First-principles data

According to PET-OMat-S (machine-learned potential), Al2SSe2 in I4_1md, No. 109 has a mean atomic volume of 28 Å³/atom.
At the hybrid DFT (HSE06) level, CdSnZn2Te4 in I-4, No. 82 (under uniaxial strain of +0.75% in the [001] direction) shows a calculated lowest direct band-gap energy E_dir of 1.834 eV, an E_strain of 0.114 meV per atom and a longitudinal stress in uniaxial tension (+) or compression (−) of 0.144 GPa.
According to vdW-DF-cx, Ta2Al3Sn in Fmmm, No. 69 (remark: doubtful: it includes the strain energy of another functional's geometry) has an enthalpy of mixing ΔH_mix from the I4/mcm end members TaSn2 and TaAl2 of -5.273 meV per atom.
At the r2SCAN+SOC level, SrCaNI in P-3m1 (-1% biaxial strain in the (0001) plane) shows a mean atomic volume of 24 Å³/atom.